With ωB97X-D3(BJ), we obtain for the gas-phase silylation NiCp(NO) + SiH4 → Ni(SiH3)(NO) + CpH (remark: spin-contaminated) a Ni-Si distance (new bond in the first product) of 2.33 Å, a Ni-Si Mayer bond order (new bond in the first product) of 0.94 and a Hirshfeld charge on the Ni in the first product of 0.19 e.